| Compound | Space group | Case | Method | Remark | Result |
|---|---|---|---|---|---|
| AgInCl4 | C2/m | - | PBE+D3(BJ) | doubtful | hole effective mass (harmonic mean over directions) 2.554 mₑ |
| Zn4CdS4Se | Cm | - | DFT-r2SCAN | - | hole effective mass (harmonic mean over directions) 0.393 mₑ; excess enthalpy over a mechanical mixture of Imm2 Cd₅S₄Se and Imm2 Zn₅S₄Se 8.907 meV/atom |
| BiTeI | P6₃mc, hexagonal | two-dimensional structure, thickness of 4 layers | PBEsol+D3 | - | hole effective mass (harmonic mean over directions) 0.943 mₑ |
| Ti₂SnBaO₆ | I4mm, tetragonal | - | DFT-PBE | doubtful | hole effective mass (harmonic mean over directions) 1.167 mₑ |
| AlAg₂F₅ | P4/mmm, tetragonal | - | RPBE | doubtful | hole effective mass (harmonic mean over directions) 2.671 mₑ |
| PdSeO₃ | P2₁/m, monoclinic | - | GLLB-SC | - | hole effective mass (harmonic mean over directions) 2.394 mₑ |
| Sb₂Se₃ | Pnma, orthorhombic | two-dimensional structure, thickness of 2 layers | PBE+D3(BJ) | - | hole effective mass (harmonic mean over directions) 0.803 mₑ |
| ZrHfS₂Se₂ | Cm, monoclinic | two-dimensional structure, thickness of 2 layers | PBE+D3(BJ) | - | hole effective mass (harmonic mean over directions) 0.209 mₑ |
| In₂Ga₃BAl₂P₈ | Pm, monoclinic | - | SCAN | - | hole effective mass (harmonic mean over directions) 0.265 mₑ |
| Hf₂SiGeO₈ | P-1, triclinic | - | TPSS | - | hole effective mass (harmonic mean over directions) 1.981 mₑ |
| Mg₄H₂O₅ | P-3m1, trigonal | two-dimensional structure, 1L | r2SCAN+rVV10 | - | hole effective mass (harmonic mean over directions) 0.784 mₑ |
| MgCdZnHgTe4 | Aem2 | - | GLLB-SC | - | hole effective mass (harmonic mean over directions) 0.222 mₑ |
| WSSe | P-3m1, trigonal | two-dimensional structure, 1L | DFT (LDA) | - | hole effective mass (harmonic mean over directions) 0.415 mₑ |
| Ag₃NaI₄ | P-43m, cubic | - | DFT-r2SCAN | - | hole effective mass (harmonic mean over directions) 0.642 mₑ |
| PbCsBr₂Cl | P4/mmm, tetragonal | - | DFT-PBE | - | hole effective mass (harmonic mean over directions) 0.187 mₑ; maximum phonon frequency at Γ (simulation cell) 95.55 cm^-1 |
| Zn3WN4 | Pmn21 | - | DFT-PBEsol | - | hole effective mass (harmonic mean over directions) 1.346 mₑ |
| ScLaO₃ | R-3c, rhombohedral | - | PW91 | - | hole effective mass (harmonic mean over directions) 0.830 mₑ |
| β-AlGaO₃ | - | - | DFT-PBE | - | hole effective mass (harmonic mean over directions) 4.275 mₑ |
| Mo₂WS₃Se₃ | Cm, monoclinic | two-dimensional structure, thickness of 2 layers | DFT (LDA) | - | hole effective mass (harmonic mean over directions) 1.079 mₑ |
| PbCs₂GeI₆ | Pmc2₁, orthorhombic | - | DFT (LDA) | doubtful | hole effective mass (harmonic mean over directions) 0.798 mₑ |
| GeSiN2O | Cc | - | DFT (LDA) | doubtful | hole effective mass (harmonic mean over directions) 4.591 mₑ |
| PtSnS₂Se₂ | P2/m, monoclinic | two-dimensional structure, 1L | DFT (LDA) | - | hole effective mass (harmonic mean over directions) 0.496 mₑ |
| ilmenite SnZnO₃ | - | - | DFT-PBE | - | hole effective mass (harmonic mean over directions) 2.574 mₑ |
| GaInSSe | P3m1, trigonal | two-dimensional structure, 1L | DFT (LDA) | - | hole effective mass (harmonic mean over directions) 0.273 mₑ |
| β-GaS | - | two-dimensional structure, thickness of 2 layers | r2SCAN+rVV10 | - | hole effective mass (harmonic mean over directions) 3.951 mₑ |
| CsH₂AsO₄ | P2₁/m, monoclinic | - | AM05 | doubtful | hole effective mass (harmonic mean over directions) 5.526 mₑ |
| B₁₂P₆As₃BiSb₂ | Pm, monoclinic | - | GFN1-xTB (tight binding) | - | hole effective mass (harmonic mean over directions) 0.231 mₑ; excess enthalpy over a mechanical mixture of Pmm2 B₄P₂AsSb and Pmm2 B₄P₂AsBi -9.706 meV/atom |
| Sn₃Zn₂Cd₂GeO₁₂ | R3, rhombohedral | - | DFT-PBEsol | - | hole effective mass (harmonic mean over directions) 2.983 mₑ; excess enthalpy over a mechanical mixture of R3 CdZnSn₂O₆ and R3 CdZnGe₂O₆ 10.14 meV/atom |
| SnGeS4 | I41/a | - | DFT (LDA) | doubtful | hole effective mass (harmonic mean over directions) 1.440 mₑ |
| Ga₂Al₂MgCdO₈ | Imm2, orthorhombic | - | DFT (LDA) | doubtful | hole effective mass (harmonic mean over directions) 1.144 mₑ |
| FeTeS | Pmn2₁, orthorhombic | - | DFT-PBE | - | hole effective mass (harmonic mean over directions) 0.731 mₑ; isotropic shear modulus μ (Hill approximation) 86.02 GPa; Young's modulus (Voigt–Reuss–Hill average) 206.1 GPa; νH 0.198; longitudinal acoustic velocity (polycrystalline average) 5.769 km s⁻¹ |
| TiSnSrBaO₆ | Pmmm, orthorhombic | - | DFT (LDA) | - | hole effective mass (harmonic mean over directions) 1.212 mₑ |